PBEsol gives Ti2FeIr2PdZn2 (space group P-4m2) a lowest optical-branch frequency at the BZ center (negative for an imaginary mode) of 97.03 cm⁻¹.
AM05 predicts that Mn2STe (space group Pmc21) (remark: doubtful: it includes the strain energy of another functional's geometry) has a formation enthalpy of -0.03 eV per atom.